Simulation summary

Q: What does DFT-PBEsol give for Bi substituting for Be in zinc-blende BeS [F-43m] (1 in 16) (remark: doubtful: the moment doesn't fit the electron count, so bands are partly filled on this k-mesh)?
A: The net spin magnetic moment per cell is 0.778 μ_B and the largest on-site spin moment is 0.089 μ_B.